Calculated properties

formula & space group & method & mean bond length between the Sr site and its 6 nearest neighbours [Å] \\
\hline
SrSb4 & P21/c & PBEsol & 3.355 \\